{"compound": "monoclinic Na2DySbTe4", "space_group": "P2/m, No. 10", "method": "r2SCAN+rVV10", "m_e* along b [mₑ]": 0.14, "effective electron mass at 2° to the a direction [mₑ]": 0.29, "electron mass 2° off the ab-plane normal [mₑ]": 0.45}
{"compound": "monoclinic C16H10O4", "space_group": "P21/c, No. 14", "method": "r2SCAN+rVV10", "electron effective mass at 5° from the normal to the bc plane [mₑ]": 12, "m_e* along b [mₑ]": 16, "electron mass 5° off the c-axis [mₑ]": 34}